{"compound": "Al2GaInO6", "space_group": "Cm, monoclinic", "method": "PW91", "remark": "doubtful: the cell and its end members may not have kept one structure", "energy of mixing ΔE_mix (reference states: GaAlO3 and InAlO3, both in space group Cm) [meV per atom]": -20.13}